First-principles data

amorphous gallium zinc oxide with an atomic Ga:Zn ratio of 5:1, O atom (neighbours Ga at 1.82 Å (which has 4 O), Ga at 1.91 Å (4 O), Ga at 2.06 Å (6 O); 2.67 Å from the defect) at an O vacancy (charge 0; the missing O was bonded to 3 Ga; nearest metals Ga at 1.6 Å, Ga at 1.6 Å, Ga at 2.3 Å, Ga at 3.3 Å and Ga at 3.7 Å) | HSE06 ΔSCF on r²SCAN geometries (remark: not checked against measurements; a learned potential made the glass) | O 1s chemical shift in binding energy, referenced to the average of all O sites in the defect-free film -0.10 eV
a-SiO2 on a-InGaZnO4, O atom (bonded to 1 Si at 1.67 Å and 2 In at 2.09 to 2.19 Å; 2.9 Å from the defect's centre; 1.2 Å into the amorphous InGaZnO4 from the interface) at an O vacancy with added F (charge +1; 1.3 Å into the amorphous InGaZnO4 from the interface) in a stack | HSE06 ΔSCF (remark: atoms' shifts narrowly missed their lab check; one small model of the interface; includes a wider rearrangement of the stack) | ΔE_B(O 1s) referenced to the average line position inside the a-InGaZnO4 layer without the defect 0.77 eV
low quartz (SiO2), Al_Si defect, charge -1, atom: O with 1 Si at 1.58 Å and 1 Al at 1.73 Å, 1.7 Å from the defect | r²SCAN ΔSCF (remark: such values missed their lab check; r2SCAN's shift here is over 100% off that measured for like bonds) | O 1s XPS chemical shift relative to the defect-free host -2.33 eV | initial-state contribution to the O 1s core-level shift relative to the perfect crystal -2.22 eV | final-state contribution to the O 1s core-level shift relative to the perfect crystal -0.11 eV
β-Ga2O3 (C2/m), C_O defect, charge +4, on the O site with 3 Ga at 1.84 to 1.94 Å, atom: O with 1 C at 1.28 Å and 1 Ga at 2.17 Å, 1.3 Å from the defect | PBEsol ΔSCF on r²SCAN geometries (remark: such values missed their lab check) | O 1s BE shift referenced to the same crystallographic site in the pristine host 2.88 eV | O 1s core-level shift with respect to the site-averaged pristine bulk value 2.99 eV